r2SCAN meta-GGA run on N2 O2 Si2 Yb1 (P1, #1) finished: O 2p PDOS per atom integrated over occupied states = 5.0, barycentre of the filled part of the O 2p band referenced to the valence band edge Ev = -7.03 eV, N 2p PDOS per atom integrated over occupied states = 4.1, barycentre of the filled part of the N 2p band referenced to the valence band edge Ev = -7.47 eV
r2SCAN meta-GGA run on B1 Y1 (Pnma, #62) finished: ρλ product along the least favorable axis = 152 ×10⁻¹⁶ Ω m²